First-principles data

| Compound | Space group | Case | Theory | Remark | Result |
|---|---|---|---|---|---|
| Ba2CaSnTe4 | #10 | - | DFT-r2SCAN | - | elastic shear modulus 20 GPa; Young's modulus of elasticity 51 GPa |
| Hf2SnN MAX phase | #194 | - | DFT-r2SCAN | - | density 12.24 g/cm3; E_hull (compound itself excluded from the hull) 65 meV per atom; atomisation energy per atom 6.28 eV per atom; density of states at the Fermi level 0.37 per eV per atom |
| shandite-type Co3InSnS2 | - | - | DFT-HSE06 | - | theoretical VBM–CBM gap 0.72 eV |
| BaHgSe2 | Pmc21 | (111) surface | r2SCAN+rVV10 | perhaps lowered by a distortion | surface energy γ 0.58 J m-2 |
| K3Na3Ge4O | #186 | - | DFT-r2SCAN | - | formation enthalpy -0.47 eV per atom |
| TbRu2P | #62 | (101) surface plane | DFT-r2SCAN | - | vacuum work function 3.00 eV |
| Ni5AlP | P4/mmm | - | DFT (LDA) | - | formation enthalpy -0.60 eV per atom |
| MgPt4Sn | #139 | - | DFT-PBEsol | - | net magnetic moment μ 0.00 Bohr magnetons per atom |
| Ca3Ga2As2S2 | #194 | - | DFT-HSE06 | - | theoretical smallest direct band-gap energy E_g,dir 1.70 eV; theoretical band gap including spin-orbit coupling 1.44 eV |
| CoNi2OsIr4Pt2 | #123 | (105) surface plane, slab: large | learned potential, on a structure that it relaxed and DFT didn't | - | MLIP adsorption energy of N (MLIP-relaxed structure, no DFT relaxation) -0.44 eV; MLIP adsorption energy of O (MLIP-relaxed structure, no DFT relaxation) 0.35 eV; ΔE_N* − ΔE_O* (ML potential, geometry relaxed by the same potential and not by DFT) -0.78 eV |
| Ag2SnF8 | #12 | - | DFT-HSE06 | - | theoretical smallest direct band-gap energy E_g,dir 2.70 eV |
| PdPt3Sn4S4 | Pca21 | - | r2SCAN+rVV10 | - | net magnetic moment μ 0.00 Bohr magnetons per atom |
| Na2MgHfTe4 | P2/m | (111) surface | r2SCAN+rVV10 | - | surface energy γ 0.35 J m-2 |
| CuCd(OH)Cl2 | P-3m1 | - | r2SCAN+rVV10 | - | elastic shear modulus 13 GPa; Young's modulus of elasticity 34 GPa |
| ZnS2 (zinc disulfide) | #113 | H at an interstitial site (H_i) | the study of a defect (r2SCAN+rVV10, against HSE06's band edges) | - | E_form (mid-gap Fermi level, growth conditions favoring the defect) 1.32 eV |
| Zn2Ti3O8 | #186 | (10-13) surface plane | DFT-r2SCAN | - | surface energy γ 1.00 J m-2 |